First-principles data

## a free-standing (-111) film of 6 cation layers cut from monoclinic (P21/c) Hf0.5Zr0.5O2, Hf and Zr in alternate planes, bare, doped with 1 Y for Hf and 1 interstitial H per 44 Å² cell, dopants in the outermost cation layer
r2SCAN+rVV10 results
remark: not checked against measurements
avg. effective CN of Y: 5.8
average length of the bonds formed by yttrium: 2.274 angstrom
⟨q_Bader⟩ of Y: 2.24 e
d_min(Y–H): 3.41 angstrom
mean change of the bond vectors well away from the dopants: 0.01 angstrom